First-principles data

- GaO₄Sb [Pnc2]: mBEEF (remark: doubtful) harmonic mean of the directional hole effective masses 1.809 mₑ
- Mg2Pb5S5Se2 [Cm]: GGA-PBEsol harmonic mean of the directional hole effective masses 0.255 mₑ
- O₆Pb₂TiZr [Pmm2], +1.5% biaxial strain in (001), no Poisson relaxation: GGA-PBEsol (remark: doubtful) harmonic mean of the directional hole effective masses 0.556 mₑ
- C₅H₈Cl₈V₂O₅ [P2₁/c]: rVV10 harmonic mean of the directional hole effective masses 5.778 mₑ, Hill shear modulus 5.14 GPa, Young's modulus E in the Hill approximation 13.67 GPa, Voigt-Reuss-Hill Poisson ratio ν_VRH 0.331
- Al₃As₄In₂P [Imm2]: TASK harmonic mean of the directional hole effective masses 0.266 mₑ
- C₁₀H₁₁NTe [P1̄], pressurized to 4 GPa: r2SCAN+D4+SOC (remark: doubtful) harmonic mean of the directional hole effective masses 1.684 mₑ
- Ba₂BiKO₅ [Immm]: LDA (remark: doubtful) harmonic mean of the directional hole effective masses 1.728 mₑ
- Al₃N₂P [Cmc2₁], at the lattice parameters of Ga₃N₂P: r²SCAN (remark: doubtful) harmonic mean of the directional hole effective masses 2.243 mₑ
- Hf2Sn3S6Se4 [P3m1], at 2 GPa: rev-vdW-DF2 harmonic mean of the directional hole effective masses 0.530 mₑ
- Ba₃Ge₂O₈Sr [Amm2], +4.5% [100]/[010] shear strain: BEEF-vdW harmonic mean of the directional hole effective masses 2.338 mₑ, strain energy per atom 4.684 meV/atom, shear stress 2.219 GPa
- CsO₄RbW [I4̄], at the lattice parameters of CsRbOsO₄: GGA-PBEsol (remark: doubtful) harmonic mean of the directional hole effective masses 5.972 mₑ
- Cs₂O₄ScY [P3̄m1]: vdW-DF3-opt2 harmonic mean of the directional hole effective masses 1.198 mₑ
- ClGeH₃ [Cmc2₁], at the lattice parameters of SiH₃Cl: LDA (remark: doubtful) harmonic mean of the directional hole effective masses 1.522 mₑ
- Mg₂O₄Si [P3̄m1], (0001) biaxial strain, ε = -1.6%: GGA-PBEsol harmonic mean of the directional hole effective masses 3.329 mₑ, strain energy per atom 4.464 meV/atom, mean in-plane stress σ_∥ (positive = tensile) -4.033 GPa
- MgO₆Sc₂Si [R3̄]: mBJ (remark: doubtful) harmonic mean of the directional hole effective masses 2.463 mₑ
- Ag₂HfO₄Pb [P6̄m2]: r²SCAN harmonic mean of the directional hole effective masses 0.630 mₑ
- C₁₀H₁₈Br₂N₄S₂Sn [P1̄]: GAM (remark: doubtful) harmonic mean of the directional hole effective masses 4.810 mₑ
- IrNbSi [F4̄3m]: LDA harmonic mean of the directional hole effective masses 0.361 mₑ, Hill shear modulus 90.59 GPa, Young's modulus E in the Hill approximation 239.8 GPa, elastic stiffness constant C11 317.6 GPa, elastic stiffness constant C12 181.1 GPa
- BiS₃Sc [R3c], (0001) biaxial strain, ε = -1%: vdW-DF2 harmonic mean of the directional hole effective masses 1.022 mₑ
- Mg₂Se₅TeZn₄ [Cm], (100) biaxial strain, ε = +1%: r²SCAN harmonic mean of the directional hole effective masses 0.384 mₑ, strain energy per atom 1.557 meV/atom, mean in-plane stress σ_∥ (positive = tensile) 1.069 GPa
- ScAgHfSe4 [Imma]: r²SCAN harmonic mean of the directional hole effective masses 0.312 mₑ
- Al₂LaO₆Y [P4/mmm]: mBEEF (remark: doubtful) harmonic mean of the directional hole effective masses 0.901 mₑ
- BaSe [Pm3̄m]: GLLB-SC harmonic mean of the directional hole effective masses 0.430 mₑ
- LaO₃Y [Imma], (100) biaxial strain, ε = -1%: r²SCAN harmonic mean of the directional hole effective masses 1.142 mₑ, strain energy per atom 2.914 meV/atom, mean in-plane stress σ_∥ (positive = tensile) -2.858 GPa
- CaHfO3 [R-3]: LDA (remark: doubtful) harmonic mean of the directional hole effective masses 1.991 mₑ
- B2 CaO, pressurized to 4 GPa: WC harmonic mean of the directional hole effective masses 0.700 mₑ
- Ga₃O₁₂Sc₃W [R3]: OFR2 harmonic mean of the directional hole effective masses 2.771 mₑ
- F₆HfInNa [P312], (101̄0) biaxial strain, ε = +2%: GGA-PBEsol harmonic mean of the directional hole effective masses 1.594 mₑ, strain energy per atom 0.571 meV/atom, mean in-plane stress σ_∥ (positive = tensile) 0.518 GPa
- C₂H₆Zn [P2₁/c], at the lattice parameters of C₂H₆Hg: HSE06+D3(BJ) (remark: doubtful) harmonic mean of the directional hole effective masses 3.288 mₑ
- BrClH₂O₂PbSr [P3m1], uniaxial strain ε = -0.8% along [112̄0]: LDA harmonic mean of the directional hole effective masses 1.823 mₑ, strain energy per atom 0.153 meV/atom, σ_uniaxial (tensile > 0) -0.344 GPa
- RhC₆N₆H₃ [P3̄1m]: GLLB-SC harmonic mean of the directional hole effective masses 3.627 mₑ
- KPH [P1], +3% uniaxial strain along [100]: PBEsol+D3(BJ) (remark: doubtful) harmonic mean of the directional hole effective masses 2.251 mₑ